Computed values

[r2SCAN] In3GaTeS3 (Pm): direction-averaged hole mass mh (harmonic mean) = 1.788 m_0
[r2SCAN] delafossite AgInO2 (R-3m), +3.6% shear strain between [11-20] and [0001] (remark: doubtful): direction-averaged hole mass mh (harmonic mean) = 1.252 m_0
[PBEsol] ZnSc4As4S (R3m), -0.5% uniaxial strain along [11-20] (remark: doubtful): direction-averaged hole mass mh (harmonic mean) = 1.927 m_0
[vdW-DF3-opt1] ordered Al0.8Ga0.2P (I-4, #82): direction-averaged hole mass mh (harmonic mean) = 0.316 m_0
[PBEsol] Al2BN4Y (P2/m, #10): direction-averaged hole mass mh (harmonic mean) = 0.433 m_0
[HSE12] O2Sc (C2/m, #12), (001) plane strained biaxially by -2.4% (remark: doubtful): direction-averaged hole mass mh (harmonic mean) = 2.187 m_0
[TASK] AsLaS4 (I41/a, #88): direction-averaged hole mass mh (harmonic mean) = 1.031 m_0
[rVV10] urea (CH4N2O) (P-421m), at 4 GPa: direction-averaged hole mass mh (harmonic mean) = 4.249 m_0
[r2SCAN] Bi6O8Te (R-3) (remark: doubtful): direction-averaged hole mass mh (harmonic mean) = 1.342 m_0
[HSE06] CaMgRb2Sb2 (P-4m2, #115) (remark: doubtful): direction-averaged hole mass mh (harmonic mean) = 0.796 m_0
[r2SCAN] CaCl6Li2Pb (R3, #146) (remark: doubtful): direction-averaged hole mass mh (harmonic mean) = 2.691 m_0
[PBEsol+D3] Bi7SbSe12 (Pm, #6), in the Bi7SbS12 lattice: direction-averaged hole mass mh (harmonic mean) = 0.562 m_0